Computed values

Task: estimate the r2SCAN-D4//ωB97X-D3(BJ) result for the gas-phase ion-pair formation e⁻ + PbI3 → PbI2⁺ (rearranged) + I⁻ + e⁻ (remark: not checked against measurements).
Answer: 0 K thermochemical threshold energy 6.29 eV

Task: estimate the r2SCAN-D4//ωB97X-D3(BJ) result for gaseous PhCHO (name: benzaldehyde).
Answer: first adiabatic ionization energy 9.18 eV

Task: estimate the B3LYP-D4/C-PCM with no outer waters result for aqueous [RuF2(OH)3(H2O)]⁻ (octahedral, triplet).
Answer: O–H distance for the bond involving the most positive hydrogen atom 0.973 angstrom, ZPE 180.7 kJ mol⁻¹ and Ru coordination number 6

Task: estimate the RPBE result for regular Hf–O bond near the interface between amorphous InGaZnO₄ and amorphous HfO₂ on top of it (2.4 Å into the amorphous HfO2 from interface 1, total charge 0, reaction: among the atoms of Hf-O + H2, a step that breaks O-H, Hf-H, Hf-O, Hf-H, Hf-O, Hf-O, Hf-O and Hf-O and forms Zn-O, O-Hf, O-H, Hf-O, Hf-O, Hf-O and O-H) (remark: one path at one site in one model; an end point may not be fully relaxed; not checked against measurements).
Answer: initial-state energy relative to the isolated neutral site and gas-phase H₂ 1.90 eV

Q: What does a collision-limit estimate on r2SCAN-D4//PBE0-D3(BJ) give for the gas-phase reaction ZrCl3(OSiH3) → ZrCl2(OSiH3) + Cl (remark: not checked against measurements)?
A: The log10 of the upper-bound first-order rate constant (s⁻¹) in the high-pressure limit at 200 °C is -35.8, the log10 of the upper-bound first-order rate constant (s⁻¹) in the high-pressure limit at 300 °C is -26.4 and the log10 of the upper-bound first-order rate constant (s⁻¹) in the high-pressure limit at 400 °C is -19.8.

Q: What does hybrid DFT (HSE06) give for a nearest-neighbor O_C–O_C pair in C [Fd3̄m, No. 227] (charge-state-specific ground-state geometry)?
A: The ΔE_form at ε_vol = -1.5% (hydrostatic), q = +1, E_F at VBM is 185 meV, the ΔE_form at ε_vol = +1.5% (hydrostatic), q = +1, E_F at VBM is -185 meV, the formation energy relative to the unstrained crystal at -2% biaxial strain in the (001) plane, most stable orientation, defect charge +1, Fermi energy at the valence band edge is 269 meV, the formation energy relative to the unstrained crystal at +2% biaxial strain in the (001) plane, most stable orientation, defect charge +1, Fermi energy at the valence band edge is -348 meV, the formation enthalpy change of the defect in charge state +1 with uniaxial loading along [110] to -1% strain, preferred orientation, Fermi energy at the valence-band edge is -37 meV and the formation enthalpy change of the defect in charge state +1 with uniaxial loading along [110] to +1% strain, preferred orientation, Fermi energy at the valence-band edge is -109 meV.

Task: estimate the r2SCAN+rVV10 result for Mg-W co-doped wurtzite GaN with 6.25% Mg and 2.08% W on the cation sites (stress-free, Ga₄₄Mg₃WN₄₈ SQS supercell, one configuration).
Answer: mean basal-plane Born effective charge of N (⊥ c) -2.62 e and mean Z*_33 of N (3 ∥ c) -2.77 e

Task: estimate the transition-state theory on r2SCAN+rVV10 result for dicarbonyl(cyclopentadienyl)(ethyl)ruthenium adsorbed on bare Cu(111) (0.88 nm² cell, gas at 10 Pa).
Answer: log10 of the fractional coverage of physisorbed or chemisorbed intact molecules in equilibrium with the gas at 250 °C, not counting reactions -5.5

Q: What does rev-vdW-DF2 give for the sublimation 1/2 Ga2(C6H12NO)2(Me)4(s) → GaC8H18NO(g) (C6H12NO has SMILES CC([O-])=NC(C)(C)C) (molecular crystal, space group P-1, hypothetical packing copied from the Al analogue) (remark: this method missed its lab check on differences between like compounds; a free molecule has an imaginary mode; this functional's sublimation energies depend on the pseudopotentials)?
A: The electronic energy change on sublimation (no vibrational terms) is 81.4 kJ mol⁻¹ and the sublimation enthalpy ΔH_sub at 298 K is 76.2 kJ mol⁻¹.

Task: estimate the r2SCAN+SOC result for the Lu-Ni-Ga compound LuNiGa₂ [Cmcm, No. 63] (r2SCAN-optimized geometry with lattice parameters a < c < b).
Answer: ballistic conductance per unit area across the (001) plane 0.347 ×10¹⁵ S/m², ballistic conductance per unit area across the (100) plane 0.558 ×10¹⁵ S/m², ballistic conductance per unit area across the (010) plane 0.370 ×10¹⁵ S/m², ballistic conductance per unit area across the (110) plane 0.540 ×10¹⁵ S/m², ballistic conductance per unit area across the (101) plane 0.522 ×10¹⁵ S/m² and ballistic conductance per unit area across the (011) plane 0.400 ×10¹⁵ S/m²

Task: estimate the DFT-PBEsol result for In-doped wurtzite Ga₀.₇₅Sc₀.₂₅N with In on 4.17% of cation sites (stress-free, Ga₃₄Sc₁₂In₂N₄₈ SQS supercell, one configuration) (remark: not checked against measurements).
Answer: v_L along c at constant D 7.05 km s⁻¹

Task: estimate the PBE0-D3(BJ) result for the gas-phase reaction Ta(NtBu)(OEt)3 → Ta(NtBu)(OEt)2 + OEt.
Answer: d(Ta-O) to the leaving ligand in the reactant 1.898 angstrom, total bond order to the leaving ligand (Wiberg-Mayer analysis) 0.92, relaxed bond stiffness (inverse compliance) of the bond being cleaved 390 N/m, QTAIM charge of the leaving ligand in the reactant -0.62 e and unrelaxed electronic dissociation energy 499 kJ mol⁻¹

Q: What does HISS give for an O vacancy with 2 N in place of 2 O beside it near the interface of amorphous Al2O3 on amorphous InGaZn4O7 (0.1 Å into the amorphous Al2O3 from interface 1) (remark: one site in one model; shallow levels aren't counted; the defect moves or rebonds away from this site; includes a wider rearrangement of the stack)?
A: The stable defect charge at E_F − E_V = 0, with E_V that of a-InGaZn₄O₇ is 4 e and the defect charge state with the Fermi level at the conduction band edge of amorphous InGaZn₄O₇ is 0.00 e.

Q: What does ωB97M-V/C-PCM//B3LYP-D4 give for the aqueous cleavage of the Ta-N bond of TaO(OH)2-NHTaO(OH)2 (a cluster model of the oxidised surface of a nitride of Ta) by OH⁻ (3 further explicit waters, etchant at 1 mol/L, hydrolysis) (remark: this method missed its lab check; the change with temperature is unreliable; the metal has fewer neighbors than in many solids, so may react far more easily than its film; the metal may hold too few waters; ωB97M-V's barriers on metals are below measured ones; forms with a further bridge, which can be much lower, were left out)?
A: The log10 k (Eyring, per bond, k in s⁻¹, 80 °C, 1 M etchant) is 8.9.

Q: What does CCSD(T)//ωB97X-D3(BJ) give for the gas-phase insertion Zn(CH3)2 + SiF2 → Zn(SiF2CH3)(CH3)?
A: The molar reaction enthalpy Δ_rH at T = 298 K is -159.1 kJ mol⁻¹.

Task: estimate the scalar-relativistic CCSD(T) result for an isolated neutral Li–K atom pair (lowest state found, head-on (180° c.m. scattering), c.m. energies) (remark: not checked against measurements).
Answer: distance of closest approach at 1000 eV 0.2439 angstrom and distance of closest approach at 3000 eV 0.1283 angstrom

Q: What does transition-state theory on HSE06-D3(BJ)//r2SCAN+rVV10 give for the reaction C2H5* + H* → C2H6(g) (recombinative desorption) at two bonded surface atoms (Ga-C2H5 and N-H) on otherwise clean (112̄0)-oriented GaN surface (in-plane supercell area 1.14 nm²) (remark: r2SCAN+rVV10 missed its lab check on barriers)?
A: The log10 of the rate coefficient for crossing the barrier, in s⁻¹, at 700 °C is 3.0, the log10 of the rate coefficient for crossing the barrier, in s⁻¹, at 900 °C is 4.7 and the log10 of the rate coefficient for crossing the barrier, in s⁻¹, at 1100 °C is 6.0.

Task: estimate the r2SCAN+rVV10//rev-vdW-DF2 result for CH₂NH adsorbed on HfN(100) exposing both Hf and N atoms (remark: the same calculation in rev-vdW-DF2 missed its lab check).
Answer: adsorption energy E_ads (negative = bound) -2.45 eV and formation energy E_f with respect to gaseous CH₄, NH₃ and H₂ 0.23 eV

Task: estimate the r2SCAN+rVV10 result for the reaction Si-CH3 + H2S → Si-SH + CH4 of one molecule with one Si-CH3 bond in organosilicate glass (SiCOH) with two methyl groups to three Si (modelled as Si27C18O45H54) (at one 1.83 Å bond picked for a low transition state, with the attacked Si bonded to 3 O and 1 C, and the leaving C to 3 H and 1 Si at angles of 111°, 111° and 111° to the bond) (remark: this method missed its lab check on reaction energies; the glass is a bond-switching model).
Answer: overall reaction energy from the separated molecule and glass to the reacted glass and gaseous by-product (negative if exothermic) -0.65 eV

Q: What does harmonic transition-state theory on rev-vdW-DF2 give for the reaction Rh(acac)(cod)* → Rh(acac)* + cod* on Rh(211) precovered with 11.2 H per nm² (1.78 nm² cell, acac: acetylacetonate, cod: 1,5-cyclooctadiene) (remark: this method missed its lab check on clean surfaces' barriers; a lower path may have been missed; only an estimate, as no saddle converged; may be too fast, as any rise to the separated fragments isn't counted)?
A: The log10(k_f/s⁻¹) at 200 °C is 5.1, the log10(k_f/s⁻¹) at 300 °C is 6.5, the log10(k_f/s⁻¹) at 400 °C is 7.4 and the decadic logarithm of the reactive sticking coefficient at 300 °C in the absence of blocking by the layer is 0.0.

Task: estimate the rev-vdW-DF2 result for the AlH₃Cl + TiCl₃ → TiHCl₃ + AlH₂Cl reaction with all species adsorbed on Al-terminated Al₃Ti(110) (remark: this method missed its lab check; the saddle is only one stage's, and another may be higher; DFT didn't follow the whole path).
Answer: ΔE‡ from the separately adsorbed reactants 0.53 eV

Q: What does ωB97X-D3(BJ) give for gaseous GaH2(NMe2)⁻ (doublet, anion of: (dimethylamido)dihydridogallium) (remark: the ion is at best metastable)?
A: The Ga partial atomic charge (Hirshfeld) is -0.11 e, the Hirshfeld charge q per single-atom H ligand on the central Ga is -0.21 e, the Hirshfeld charge of the dimethylamido group is -0.47 e, the Hirshfeld spin on Ga is 0.75, the Hirshfeld spin density on each terminal H of the central Ga atom is 0.06 and the spin population (Hirshfeld) on N(CH3)2 is 0.14.

Q: What does DD-PBE0 on HSE06 geometries give for a nearest-neighbor Oᵢ–Oᵢ pair in beta-Ga₂O₃ [C2/m, No. 12] (charge -1, spin 1/2, about Ci symmetry, nucleus: Ga with 6 O at 1.94 to 2.11 Å, 4.26 Å from the atom with the most spin, mean of 2 alike) (remark: this charge is never the stable one; the isotropic part lacks core polarization)?
A: The A_iso(⁶⁹Ga) is 3.98 MHz and the ⁶⁹Ga anisotropic hyperfine parameter b (A∥ = a + 2b) is 1.32 MHz.

Task: estimate the LAK on r2SCAN geometries result for an O atom (bonded to 2 In and 2 Zn at 1.98 to 2.17 Å) (the lower in coupling of 2 such) in amorphous In-Ga-Zn oxide (In:Ga:Zn = 5:1:3) (defect-free, quenched sample 1) (remark: such values missed their lab check; a learned potential made the glass).
Answer: ¹⁷O NMR quadrupolar coupling parameter C_Q -2.53 MHz